Simulation summary

According to SCAN, Zr2TiSi3O12 [P2] (remark: doubtful: it includes the strain energy of another functional's geometry) has an enthalpy of mixing ΔH_mix from the P2 end members TiSiO4 and ZrSiO4 of -13.43 meV atom⁻¹.
At the PBEsol0 level, Ti2ZrSi3O12 [P1] (remark: doubtful: it includes the strain energy of another functional's geometry) shows an enthalpy of mixing ΔH_mix from the P2 end members TiSiO4 and ZrSiO4 of -2.326 meV atom⁻¹.